{"compound": "TaV2W2Si10", "space_group": "I4/mmm, No. 139", "method": "r²SCAN", "mean imaginary part of the interband dielectric function from 800 to 2500 nm": 23}